Simulation summary

When ScCrC2 in P4/nmm is calculated with PBEsol+DMFT, the largest long-lived d-shell local moment in the paramagnetic state is 0.207 μ_B, the highest instantaneous on-site magnetic moment of the d electrons is 1.871 μ_B and the quasiparticle mass enhancement 1/Z is 1.155.

When WNiCoCu in F-43m is calculated with PBEsol+DMFT, the largest long-lived d-shell local moment in the paramagnetic state is 0.494 μ_B, the highest instantaneous on-site magnetic moment of the d electrons is 1.501 μ_B and the quasiparticle mass enhancement 1/Z is 1.494.

When ErCuO$_{3}$ in No. 167 is calculated with PBEsol+DMFT (remark: not the ground state), the largest long-lived d-shell local moment in the paramagnetic state is 0.124 μ_B, the highest instantaneous on-site magnetic moment of the d electrons is 0.950 μ_B and the quasiparticle mass enhancement 1/Z is 1.336.

When V$_{3}$PtB$_{4}$ in No. 47 (-3% (001) biaxial strain) is calculated with PBEsol+DMFT, the largest long-lived d-shell local moment in the paramagnetic state is 0.260 μ_B, the highest instantaneous on-site magnetic moment of the d electrons is 1.811 μ_B and the quasiparticle mass enhancement 1/Z is 1.204.

When FeAu$_{2}$In in No. 47 (ε_[100] = +1.5%, uniaxial) is calculated with PBEsol+DMFT, the largest long-lived d-shell local moment in the paramagnetic state is 2.439 μ_B and the highest instantaneous on-site magnetic moment of the d electrons is 2.639 μ_B.

When SrCuCl$_{4}$ in No. 140 is calculated with PBEsol+DMFT (remark: doubtful: the run may have ended in a false, metastable or unconverged electronic or spin state), the largest long-lived d-shell local moment in the paramagnetic state is 0.904 μ_B and the highest instantaneous on-site magnetic moment of the d electrons is 0.955 μ_B.

When Cr3Se4 in P-1 (+3% biaxial strain in the (001) plane) is calculated with PBEsol+DMFT, the largest long-lived d-shell local moment in the paramagnetic state is 3.397 μ_B and the highest instantaneous on-site magnetic moment of the d electrons is 3.622 μ_B.

We ran PBEsol+DMFT on Co$_{6}$PtNi in No. 12 (ε_[100] = +1.2%, uniaxial) and found that its largest long-lived d-shell local moment in the paramagnetic state is 0.930 μ_B, its highest instantaneous on-site magnetic moment of the d electrons is 1.664 μ_B and its quasiparticle mass enhancement 1/Z is 2.381.

We ran PBEsol+DMFT on Ni$_{5}$PdGe$_{3}$ in No. 38 and found that its largest long-lived d-shell local moment in the paramagnetic state is 0.034 μ_B, its highest instantaneous on-site magnetic moment of the d electrons is 0.978 μ_B and its quasiparticle mass enhancement 1/Z is 1.237.

When Ca$_{2}$RuAgO$_{6}$ in No. 146 is calculated with PBEsol+DMFT, the largest long-lived d-shell local moment in the paramagnetic state is 0.873 μ_B, the highest instantaneous on-site magnetic moment of the d electrons is 1.872 μ_B and the quasiparticle mass enhancement 1/Z is 1.742.

When Ir4Rh4Zn4Al3In in P-42m is calculated with PBEsol+DMFT, the largest long-lived d-shell local moment in the paramagnetic state is 0.041 μ_B, the highest instantaneous on-site magnetic moment of the d electrons is 1.107 μ_B and the quasiparticle mass enhancement 1/Z is 1.052.

When vanadium disilicide in No. 139 is calculated with PBEsol+DMFT, the largest long-lived d-shell local moment in the paramagnetic state is 0.164 μ_B, the highest instantaneous on-site magnetic moment of the d electrons is 1.831 μ_B and the quasiparticle mass enhancement 1/Z is 1.186.

When Ni7Si in Fm-3m (+2.4% uniaxial strain along [111]) is calculated with PBEsol+DMFT, the largest long-lived d-shell local moment in the paramagnetic state is 0.266 μ_B, the highest instantaneous on-site magnetic moment of the d electrons is 1.043 μ_B and the quasiparticle mass enhancement 1/Z is 1.868.

When Z phase (NbCrN) (ε_[110] = -0.5%, uniaxial) is calculated with PBEsol+DMFT, the largest long-lived d-shell local moment in the paramagnetic state is 0.131 μ_B, the highest instantaneous on-site magnetic moment of the d electrons is 1.910 μ_B and the quasiparticle mass enhancement 1/Z is 1.216.

We ran PBEsol+DMFT on Mn2MoN in R3m (+1% biaxial strain in the (11-20) plane) and found that its largest long-lived d-shell local moment in the paramagnetic state is 1.333 μ_B, its highest instantaneous on-site magnetic moment of the d electrons is 2.408 μ_B and its quasiparticle mass enhancement 1/Z is 2.226.

We ran PBEsol+DMFT on TaVSi$_{2}$As$_{2}$ in No. 99 and found that its largest long-lived d-shell local moment in the paramagnetic state is 0.080 μ_B, its highest instantaneous on-site magnetic moment of the d electrons is 1.799 μ_B and its quasiparticle mass enhancement 1/Z is 1.099.

When Ti$_{2}$Au$_{3}$ in No. 63 is calculated with PBEsol+DMFT, the largest long-lived d-shell local moment in the paramagnetic state is 0.574 μ_B, the highest instantaneous on-site magnetic moment of the d electrons is 1.727 μ_B and the quasiparticle mass enhancement 1/Z is 1.609.

We ran PBEsol+DMFT on ReFeCoGe in F-43m and found that its largest long-lived d-shell local moment in the paramagnetic state is 1.366 μ_B and its highest instantaneous on-site magnetic moment of the d electrons is 2.048 μ_B.

We ran PBEsol+DMFT on InGa$_{2}$TiP$_{4}$ in No. 111 (fixed InGa$_{2}$AlP$_{4}$ cell) and found that its largest long-lived d-shell local moment in the paramagnetic state is 0.682 μ_B, its highest instantaneous on-site magnetic moment of the d electrons is 1.631 μ_B and its quasiparticle mass enhancement 1/Z is 1.675.

We ran PBEsol+DMFT on Fe$_{5}$Pb$_{2}$Ge in No. 139 and found that its largest long-lived d-shell local moment in the paramagnetic state is 2.471 μ_B, its highest instantaneous on-site magnetic moment of the d electrons is 2.678 μ_B and its quasiparticle mass enhancement 1/Z is 3.116.

When Zr$_{3}$VSb$_{2}$As$_{2}$ in No. 187 is calculated with PBEsol+DMFT, the largest long-lived d-shell local moment in the paramagnetic state is 1.801 μ_B and the highest instantaneous on-site magnetic moment of the d electrons is 2.500 μ_B.

When CoPt$_{6}$Mn$_{5}$ in No. 65 is calculated with PBEsol+DMFT, the largest long-lived d-shell local moment in the paramagnetic state is 3.828 μ_B and the highest instantaneous on-site magnetic moment of the d electrons is 3.949 μ_B.

We ran PBEsol+DMFT on Ni8Cd in I4/mmm and found that its largest long-lived d-shell local moment in the paramagnetic state is 0.307 μ_B, its highest instantaneous on-site magnetic moment of the d electrons is 1.026 μ_B and its quasiparticle mass enhancement 1/Z is 2.322.

When HfTaMo$_{2}$Ge$_{2}$ in No. 99 is calculated with PBEsol+DMFT, the largest long-lived d-shell local moment in the paramagnetic state is 0.127 μ_B, the highest instantaneous on-site magnetic moment of the d electrons is 1.727 μ_B and the quasiparticle mass enhancement 1/Z is 1.054.